Simulation summary

* ordered CdSe0.75S0.25 (Pmn2_1): DD-RSH-CAM with spin-orbit coupling computed bandgap energy 2.14 eV
* Ta3Al (Cmcm), (221) surface: r²SCAN surface energy σ 2.51 J/m²
* delafossite CuRhO2 (R-3m), (01-12) surface: the study of adsorption in HSE06 (starting from r2SCAN's structures) ΔE_ads(CO) at the HSE06 level -1.67 eV
* Sr3W2O9 (C2/c), Ni interstitial defect (Ni_i): the study of a defect (r2SCAN, against HSE06's band edges) mid-gap defect formation energy in the most favourable chemical-potential limit 0.28 eV, interstitial E_f at EF = Eg/2 (elemental chemical potential) 0.28 eV
* (0001) potassium metaantimonate surface (R-3): HSE06, as a correction to r2SCAN electron affinity χ calculated with HSE06 0.30 eV, HSE06 ionisation potential (IP) for the lowest-energy facet 5.00 eV
* Na3ZnSb3 (C2/m): r2SCAN+rVV10 enthalpy of formation -0.38 eV/atom
* Hf15ZrC8N8 (P1): r²SCAN enthalpy of formation -1.56 eV/atom
* La2MgAl7 (P-4m2): r²SCAN shear modulus 33 GPa, Young's modulus 86 GPa
* Ag3SiTe4 (I-42m): r2SCAN+rVV10 theoretical density 5.97 g/cc, E_compound − E_competing phases 30 meV atom⁻¹, E_coh per atom 3.09 eV/atom, N(EF) 0.74 per eV per atom
* Hg4MnIn2Te8 (I-4m2): HSE computed direct band gap 1.17 eV
* Ag2ZnIn2S5 (I-42d): r²SCAN theoretical density 4.74 g/cc, E_compound − E_competing phases 14 meV atom⁻¹, E_coh per atom 3.32 eV/atom
* LaPdIn2 (Cmcm): r²SCAN enthalpy of formation -0.77 eV/atom
* Mn2Fe4Ga2H (P4/mmm): r²SCAN average volume per atom 11.3 Å3/atom
* Mg2WN3 (C2/c): r²SCAN magnetic moment per atom 0.00 Bohr magnetons per atom
* La5TcSn2 (Ibam): r2SCAN+rVV10 enthalpy of formation -0.57 eV/atom
* SrW2O6 (Pnma): HSE computed bandgap energy 0.00 eV
* (001) Sc5ZrCo4 surface (P4/mmm): RPBE RPBE-calculated carbon adsorption energy ΔE_C* -0.271 eV, ΔE_CH3* (RPBE) 0.17 eV, C adsorption energy minus CH3 adsorption energy (RPBE) -0.44 eV
* Zr4CoCu (I422): r²SCAN highest magnetic moment on any atom 0.77 μ_B, magnetisation μ0M 0.00 T, magnitude of the spin polarisation of the Fermi-level density of states 0.00 %, E(lowest non-FM order) − E(FM) -6 meV per magnetic atom
* (110) Cu3NbSe2S2 surface (Cmm2): r²SCAN surface energy σ 0.48 J/m²
* Zr4N5 (I4/m): r²SCAN shear modulus 129 GPa, Young's modulus 321 GPa
* C15 YIr2 (Fd-3m): r²SCAN theoretical density 14.68 g/cc, E_coh per atom 7.00 eV/atom, N(EF) 0.523 per eV per atom
* Hf2CuSi4 (Cmcm), (010) surface: GGA-PBEsol surface energy σ 1.91 J/m²
* CoNiPt2 (P4/mmm), (103) surface: r²SCAN surface energy σ 2.01 J/m²
* double perovskite tricalcium tungstate: HSE computed direct band gap 4.90 eV